1. hexagonal GaN, Cd–Fe defect pair (Cd_Ga–Fe_Ga), charge 0, spin 2, about C1 symmetry, nucleus: Cd with 4 N at 2.16 to 2.24 Å, part of the defect, 3.2 Å from the atom with the most spin: DFT-HSE06 (remark: the isotropic part lacks core polarization) isotropic hyperfine parameter a(¹¹¹Cd) -49.0 MHz, axial hyperfine parameter b of ¹¹¹Cd (defined by A∥ = a + 2b) 3.28 MHz